Computed values

| Formula | Case | Theory | Remark | Isotropic hyperfine parameter a(⁶⁹Ga) [MHz] | Ga-69 dipolar hyperfine constant A$_{dip}$ (A∥ = A$_{iso}$ + 2A_dip) [MHz] |
|---|---|---|---|---|---|
| α-GaN | substitutional lead impurity at the gallium site, charge 0, spin 1/2, about C3v symmetry, nucleus: Ga with 4 N at 1.95 to 1.96 Å, 2.92 Å from the atom with the most spin | HSE06 hybrid DFT | the isotropic part lacks core polarization | -7.15 | 0.48 |